First-principles data

Compound & Case & Method & Remark & ¹⁷O quadrupolar coupling constant C_Q [MHz] & Quadrupolar asymmetry parameter η$_{Q}$ \\
\hline
underdense amorphous InGaZnO$_{4}$ of density 4.75 g/cm³ & O atom (neighbours Ga at 1.86 Å (which has 3 O), Zn at 1.88 Å (4 O), In at 2.23 Å (6 O), Zn at 2.31 Å (5 O); 2.87 Å from the defect) at interstitial H (charge -1; as H on metal; nearest metals Ga at 1.6 Å, Zn at 2.4 Å, Ga at 3.3 Å, Zn at 3.4 Å and Zn at 3.5 Å) & r2SCAN & such values missed their lab check; a learned potential made the glass; usually not the lowest form at this charge & 3.73 & 0.34 \\